First-principles data

* Al12As9SbP2 in Pm, -1.2% biaxial strain in the (010) plane: GGA-PBE calculated Eg^dir 1.227 eV
* orthorhombic cobalt tungsten phosphide CoWP in Pnma, +5.4% shear strain between [001] and [100]: PET-OMAD-S (machine-learned potential) total energy per atom referenced to zero strain 13.38 meV/atom, stress in shear 6.885 GPa
* hexagonal cobalt silicide Co₂Si in P6₃/mmc: GGA-PBE mass per unit volume 7.571 g/cm3, mean NN distance 2.312 Å, lattice parameter a 3.888 Å, lattice parameter c 4.891 Å, ⟨dNN⟩ (Co site, 8-fold coordination) 2.470 Å [experiment: Co2Si (α (orthorhombic), Pnma): density = 7.42 g/cm³]
* triclinic sodium manganese oxide NaMnO₂ in P1̄, +0.5% uniaxial strain along [001]: GGA-PBE longest center-to-vertex distance in the O coordination polyhedron 1.926 Å, ⟨ε⊥⟩ -0.109 %
* alpha-Si₃N₄, +0.5% biaxial strain in the (0001) plane: GGA-PBEsol (0001) out-of-plane strain -0.282 %
* monoclinic cadmium mercury sulfide CdHgS₂ in Cm, +1% uniaxial strain along [100]: GGA-PBEsol calculated Eg^dir 0.215 eV
* tetragonal hafnium zirconium titanium oxide HfZr₂TiO₈ in I4̄2m: GGA-PBEsol lattice parameter a 5.016 Å, lattice parameter c 10.37 Å, mass per unit volume 6.838 g/cm3, mean NN distance 1.977 Å, shortest Hf–X distance (X in the first shell) 2.182 Å, longest center-to-vertex distance in the Hf coordination polyhedron 2.184 Å
* monoclinic HfSiO₄ in P2: GGA-PBEsol ⟨dNN⟩ (Hf site, 4-fold coordination) 1.962 Å